transition-state theory on optB88-vdW//r2SCAN+rVV10 (no better than guessing on published processes) predicts that the initial uptake of tetraisopropoxohafnium with no inhibitor on uncovered Cu(111) compared with a SiOCH surrogate, methylated amorphous SiO2 carrying 2.8 Si-bound CH3 and 1.4 OH per nm² (at 10 Pa precursor) (remark: r2SCAN+rVV10 missed its lab check on sticking probabilities; first steps on ideal surfaces, not a film's selectivity; one patch of a glass that a learned potential made; the slab may have a lower form; this approach missed its lab check on selectivity; uptake on Cu(111) may be too high) has a log10 of the ratio of the uptake rate on Cu(111) to that on SiOCH at 150 °C of 0.0.